Simulation summary

formula, symmetry, theory, mean electronic relative permittivity, long-wavelength refractive index (mean over directions), birefringence (extraordinary less ordinary index)
Ca3SbCl3, "Pm-3m, cubic", r²SCAN, 4.119, 2.030, 0.000